First-principles data

formula & space group & case & method & substitution energy [eV] \\
\hline
calcium metagermanate perovskite & Pnma, no. 62 & vanadium at the germanium position, 1/8 substitution & GGA-PBEsol & -2.10 \\
Zn$_{10}$Cu$_2$Zr & P$\bar{1}$, no. 2 & cadmium at the zinc position (10-fold site), 1/20 substitution & SevenNet-0 (machine-learned potential) & 0.60 \\